compound; symmetry; functional; result
AgCrF6; P-1; r²SCAN+U+rVV10; "nearest neighbours (Cr–F) 1.78 Å; nearest neighbours (Ag–F) 2.09 Å"
Mn2FeMoO6; P1; r²SCAN+U; "nearest neighbours (Mo–O) 1.83 Å; nearest neighbours (Fe–O) 1.94 Å; nearest neighbours (Mn–O) 2.06 Å"
Cu5Si2S7; No. 9; DFT (r2SCAN); "nearest neighbours (Si–S) 2.12 Å; nearest neighbours (Cu–S) 2.25 Å"
C6H7N3O3; P212121; r²SCAN+rVV10; "nearest neighbours (C–H) 1.08 Å; nearest neighbours (N–N) 1.13 Å; nearest neighbours (C–O) 1.41 Å"